DFT results

| Crystal | Space group | Case | Theory | Remark | Result |
|---|---|---|---|---|---|
| stannite copper manganese tin selenide(110) | I-42m | 0.5 Se (out of Cu2Se2) termination above MnSnSe2, from the bulk band edges | r²SCAN | - | ionisation energy 5.40 eV |
| Mg2TeS | P3m1 | interstitial H, in the growth that favours it most | r2SCAN+rVV10 with HSE06 band edges | - | formation energy in the +1 charge state with the Fermi level at the valence band maximum 0.77 eV; formation energy in the -1 charge state with the Fermi level at the valence band maximum 3.06 eV |
| Ti3Te4 | C2/m | neutral Ti vacancy, site 2a at 0 0 0, Ti-rich | r2SCAN+rVV10 | - | formation energy before relaxation 1.21 eV; Δμ_tot 2.9 Bohr magnetons |
| wurtzite-stannite Cu2MgSiSe4 | - | magnesium-site aluminum | DD-RSH-CAM | - | ZPL energy for hole capture by the 0 charge state 2.39 eV; lattice relaxation energy for hole capture by the 0 charge state 0.32 eV; mean phonon energy ħω for hole capture at q = 0 32 meV; S (Huang–Rhys, lower bound) for h⁺ capture at q = 0 10.2; classical nonradiative hole-trapping barrier (defect charge 0 before capture) 3.34 eV; photoluminescence peak energy for radiative recombination of a valence-band hole with the defect in charge state 0 2.07 eV |
| MoS2 | P63/mmc | interstitial H, in the growth that favours it most | r2SCAN+rVV10 with HSE06 band edges | The perfect crystal gains by a distortion that a defect or a carrier set off in another calculation, so it is probably unstable at 0 K, and these numbers are for the undistorted form | formation energy in the +1 charge state with the Fermi level at the valence band maximum 0.95 eV; formation energy in the 0 charge state with the Fermi level at the valence band maximum 2.22 eV; formation energy in the -1 charge state with the Fermi level at the valence band maximum 3.64 eV |
| monoclinic hafnium dioxide | P21/c | complex formed by hafnium-site tin and oxygen-site nitrogen | r²SCAN | the host may rearrange around N_O–Sn_Hf(+5) | charge-state transition level (5+/4+) referenced to the VBM -0.30 eV |
| magnesium gallium oxide MgGa4O7 | C2/c | oxygen-site fluorine, site (0.1, 0.24, 0.61), multiplicity 8, Wyckoff letter f | HSE | - | charge-state transition level (+/−) referenced to the VBM 4.23 eV; charge-state transition level (+/−) under the CBM 0.27 eV |
| MoSeS | P-3m1 | S on Mo's site, in the growth that favours it most | r2SCAN+rVV10 with HSE06 band edges | further charges may be stable | formation energy (E_F = E_g/2) 3.70 eV |